With PBEsol on HSE06 geometries, we obtain for Mn on Si's site in diamond cubic Si (space group Fd-3m) (charge -1, spin 2, about Cs symmetry, nucleus: Si with 4 Si at 2.33 to 2.36 Å, 3.89 Å from the atom with the most spin, mean of 2 alike) (remark: may be spin-contaminated; the isotropic part lacks core polarization) a ²⁹Si Fermi contact term of -6.28 MHz and an anisotropic part b of the silicon-29 hyperfine interaction (where A∥ = a + 2b) of -0.55 MHz.
Calculations on a vacancy–vacancy defect pair (Vac_C–Vac_Si) in 4H-SiC (space group P63mc) (4H polytype, charge +1, spin 3/2, on the hexagonal site of C and the hexagonal site of Si, about C3v symmetry, nucleus: Si with 3 C at 1.86 to 1.87 Å, 3.27 Å from the atom with the most spin, mean of 3 alike) with r2SCAN on HSE06 geometries (remark: a state with opposed spins is lower; not HSE06's ground state; the isotropic part lacks core polarization) yield a ²⁹Si Fermi contact term of -2.03 MHz and an anisotropic part b of the silicon-29 hyperfine interaction (where A∥ = a + 2b) of -0.44 MHz.